{"formula": "Ti2CdPb", "sg": "Pmmm", "case": "-1.5% biaxial strain in the (001) plane", "xc": "r2SCAN+rVV10", "mean density of states in a window of roughly ±0.2 eV centred on E_F [states/eV per atom]": 0.707, "mean carrier speed at the Fermi energy [10⁵ m/s]": 3.343, "strain-induced change in total energy [meV atom⁻¹]": 5.322, "average in-plane stress (tensile positive) [GPa]": -2.966}
{"formula": "TlH2F", "sg": "#123", "case": "at the lattice parameters of InH2F", "xc": "DFT-PBEsol", "mean density of states in a window of roughly ±0.2 eV centred on E_F [states/eV per atom]": 0.082}
{"formula": "Pb4C3Ge", "sg": "#215", "xc": "DFT-r2SCAN", "mean density of states in a window of roughly ±0.2 eV centred on E_F [states/eV per atom]": 0.139, "polycrystalline shear modulus in the Voigt-Reuss-Hill approximation [GPa]": 36.86, "isotropic Young's modulus in the Voigt–Reuss–Hill (VRH) scheme [GPa]": 94.33, "c11 [GPa]": 106.7, "c12 [GPa]": 53.63, "c44 [GPa]": 45.91}
{"formula": "MoNb2Ta2C5", "sg": "#166", "xc": "DFT-PBEsol", "mean density of states in a window of roughly ±0.2 eV centred on E_F [states/eV per atom]": 0.392}
{"formula": "TiVI6", "sg": "P-31m", "case": "+1% uniaxial strain along [0001], other dimensions held", "xc": "LDA (VWN)", "mean density of states in a window of roughly ±0.2 eV centred on E_F [states/eV per atom]": 0.740, "near-E_F spin polarization [%]": 65.96, "largest local spin magnetic moment μ_spin [μB]": 2.080}
{"formula": "Nb2CN", "sg": "P4/nmm", "case": "+4.5% uniaxial strain along [001]", "xc": "AM05", "mean density of states in a window of roughly ±0.2 eV centred on E_F [states/eV per atom]": 0.474}
{"formula": "L12 AuPd3", "sg": "#221", "xc": "DFT-PBEsol", "mean density of states in a window of roughly ±0.2 eV centred on E_F [states/eV per atom]": 1.274}
{"formula": "alpha-Ti", "case": "biaxial ε_∥ = +0.8%, (0001) plane", "xc": "LDA (VWN)", "mean density of states in a window of roughly ±0.2 eV centred on E_F [states/eV per atom]": 1.098}
{"formula": "PdAuMg6", "sg": "#123", "xc": "WC", "remark": "doubtful: the k-mesh, or the interpolation on it, may be too coarse", "mean density of states in a window of roughly ±0.2 eV centred on E_F [states/eV per atom]": 0.290}
{"formula": "CdAg2Au", "sg": "#225", "xc": "DFT-r2SCAN", "mean density of states in a window of roughly ±0.2 eV centred on E_F [states/eV per atom]": 0.273, "mean carrier speed at the Fermi energy [10⁵ m/s]": 13.99}
{"formula": "RuMo", "sg": "P4/mmm", "xc": "DFT (LDA)", "mean density of states in a window of roughly ±0.2 eV centred on E_F [states/eV per atom]": 1.096, "mean carrier speed at the Fermi energy [10⁵ m/s]": 5.843}
{"formula": "Pd3NiGeSi3", "sg": "Pm", "xc": "DFT (LDA)", "mean density of states in a window of roughly ±0.2 eV centred on E_F [states/eV per atom]": 0.274}
{"formula": "L12 Rh3Hf", "xc": "DFT (LDA)", "mean density of states in a window of roughly ±0.2 eV centred on E_F [states/eV per atom]": 0.924, "mean carrier speed at the Fermi energy [10⁵ m/s]": 4.186}
{"formula": "VTiC2", "sg": "#123", "xc": "DFT-PBE", "mean density of states in a window of roughly ±0.2 eV centred on E_F [states/eV per atom]": 0.434, "mean carrier speed at the Fermi energy [10⁵ m/s]": 4.238, "direction-averaged Drude plasma frequency [eV]": 4.955, "free-carrier plasma energy in the ab plane [eV]": 4.637, "ħω_p,c [eV]": 5.536, "orientation-averaged ρλ product [10⁻¹⁶ Ω m²]": 9.427}
{"formula": "Al2CuAg", "sg": "#47", "case": "at the lattice parameters of AgCuIn2", "xc": "DFT-PBEsol", "mean density of states in a window of roughly ±0.2 eV centred on E_F [states/eV per atom]": 0.364, "mean carrier speed at the Fermi energy [10⁵ m/s]": 9.077}
{"formula": "NbVO4", "sg": "#65", "case": "at the lattice parameters of TaNbO4", "xc": "DFT-PBEsol", "mean density of states in a window of roughly ±0.2 eV centred on E_F [states/eV per atom]": 0.531, "near-E_F spin polarization [%]": 76.28}
{"formula": "NiFeTe2", "sg": "#164", "case": "biaxial ε_∥ = -3%, (10-10) plane", "xc": "DFT (LDA)", "mean density of states in a window of roughly ±0.2 eV centred on E_F [states/eV per atom]": 0.935, "mean carrier speed at the Fermi energy [10⁵ m/s]": 3.049, "strain-induced change in total energy [meV atom⁻¹]": 21.81, "average in-plane stress (tensile positive) [GPa]": -7.204}
{"formula": "Co7Fe3", "sg": "#38", "case": "biaxial ε_∥ = +1%, (001) plane", "xc": "DFT-PBEsol", "mean density of states in a window of roughly ±0.2 eV centred on E_F [states/eV per atom]": 1.236, "near-E_F spin polarization [%]": -46.77, "largest local spin magnetic moment μ_spin [μB]": 2.370, "strain-induced change in total energy [meV atom⁻¹]": 1.877, "average in-plane stress (tensile positive) [GPa]": 3.038}
{"formula": "CoCu", "sg": "P-6m2", "case": "+1.6% uniaxial strain along [11-20], other dimensions held", "xc": "DFT-PBE", "mean density of states in a window of roughly ±0.2 eV centred on E_F [states/eV per atom]": 0.987, "mean carrier speed at the Fermi energy [10⁵ m/s]": 3.178, "near-E_F spin polarization [%]": -65.27, "largest local spin magnetic moment μ_spin [μB]": 1.631}
{"formula": "HfN", "sg": "F-43m", "case": "-1% biaxial strain in the (110) plane", "xc": "DFT-PBEsol", "mean density of states in a window of roughly ±0.2 eV centred on E_F [states/eV per atom]": 0.316, "mean carrier speed at the Fermi energy [10⁵ m/s]": 7.494, "strain-induced change in total energy [meV atom⁻¹]": 3.186, "average in-plane stress (tensile positive) [GPa]": -3.314}
{"formula": "AlCu2Ag", "sg": "#166", "xc": "DFT-PBEsol", "mean density of states in a window of roughly ±0.2 eV centred on E_F [states/eV per atom]": 0.281}
{"formula": "alpha-Ta", "xc": "LDA (VWN)", "mean density of states in a window of roughly ±0.2 eV centred on E_F [states/eV per atom]": 1.296, "mean carrier speed at the Fermi energy [10⁵ m/s]": 6.253}
{"formula": "NbPS", "sg": "#71", "case": "+1.5% [100] uniaxial strain", "xc": "DFT-PBE", "mean density of states in a window of roughly ±0.2 eV centred on E_F [states/eV per atom]": 0.581}
{"formula": "SrCaCu2Sb2", "sg": "P-3m1", "case": "+1% uniaxial strain along [0001]", "xc": "PBE+D4", "remark": "doubtful", "mean density of states in a window of roughly ±0.2 eV centred on E_F [states/eV per atom]": 0.082}
{"formula": "CuO", "sg": "#131", "case": "+1.2% [001] uniaxial strain", "xc": "PBE+D3", "mean density of states in a window of roughly ±0.2 eV centred on E_F [states/eV per atom]": 0.562, "mean carrier speed at the Fermi energy [10⁵ m/s]": 2.946}
{"formula": "GaB3PSb2As", "sg": "Pm", "xc": "DFT-r2SCAN", "mean density of states in a window of roughly ±0.2 eV centred on E_F [states/eV per atom]": 0.092}
{"formula": "NiPt2Co", "sg": "#156", "xc": "DFT (LDA)", "mean density of states in a window of roughly ±0.2 eV centred on E_F [states/eV per atom]": 1.197, "mean carrier speed at the Fermi energy [10⁵ m/s]": 3.139, "near-E_F spin polarization [%]": -64.76, "largest local spin magnetic moment μ_spin [μB]": 1.900}
{"formula": "WNbS2Te2", "case": "2D slab, biaxially strained in plane by +0.5%", "xc": "DFT-r2SCAN", "mean density of states in a window of roughly ±0.2 eV centred on E_F [states/eV per atom]": 0.548}
{"formula": "Pb5C4Ge", "sg": "#160", "xc": "DFT (LDA)", "mean density of states in a window of roughly ±0.2 eV centred on E_F [states/eV per atom]": 0.167}
{"formula": "GaInAsSb", "sg": "#160", "case": "biaxial ε_∥ = -4.5%, (0001) plane", "xc": "DFT-PBE", "mean density of states in a window of roughly ±0.2 eV centred on E_F [states/eV per atom]": 0.169, "mean carrier speed at the Fermi energy [10⁵ m/s]": 4.580, "strain-induced change in total energy [meV atom⁻¹]": 35.95, "average in-plane stress (tensile positive) [GPa]": -4.329}
{"formula": "NbHf3N4", "sg": "#166", "xc": "rSCAN", "mean density of states in a window of roughly ±0.2 eV centred on E_F [states/eV per atom]": 0.327}
{"formula": "δ′-NbN", "sg": "P63/mmc", "case": "at 15 GPa", "xc": "DFT-PBEsol", "mean density of states in a window of roughly ±0.2 eV centred on E_F [states/eV per atom]": 0.190, "mean carrier speed at the Fermi energy [10⁵ m/s]": 5.059}